Computed values

crystal & space group & system & theory & electron effective mass [mₑ] \\
\hline
rhombohedral Ga2InScO6 & R3 & strained +3% in shear between [1-100] and [11-20] & PBE & 0.29 \\
K3As5O9 & P31m & - & LDA & 0.66 \\